First-principles data

rhombohedral Bi in R-3m by r2SCAN meta-GGA → heat of formation 0.00 eV/atom
spinel Sc2MgTe4, interstitial H (H(i)) by r²SCAN+rVV10, against HSE06's band edges → deepest defect energy level (above the VBM or below the CBM, whichever is closer) 0.34 eV, E_C − E_D 0.34 eV, acceptor CTL w.r.t. VBM 0.79 eV
Ag3TaSe4 in P-43m by r2SCAN meta-GGA → volume per atom 30.2 Å³ per atom
orthorhombic LaGaO3 in Pnma by HISS → theoretical HISS band gap 6.46 eV, theoretical difference between the lowest direct and fundamental band gaps (E_dir − E_g) in HISS 0.03 eV [expt.: band gap = 4.4 eV (orthorhombic perovskite)]